{"compound": "amorphous InGaZnO4 (cooled at 3 K/ps)", "system": "O atom (bonded to 1 In, 1 Ga and 1 Zn; 3.19 Å from the defect) at an O vacancy holding one H (charge -1; as H on metal; the missing O was bonded to 3 In; nearest metals In at 1.9 Å, In at 1.9 Å, In at 2.0 Å, Zn at 2.9 Å and Ga at 3.5 Å)", "method": "HSE06 on r2SCAN geometries", "remark": "such values missed their lab check; a learned potential made the glass; metals trap two of the electrons, and in HSE06 such forms are almost never as stable as charge +1; includes a lasting rearrangement of the glass", "¹⁷O NMR quadrupolar coupling parameter C_Q [MHz]": 4.72}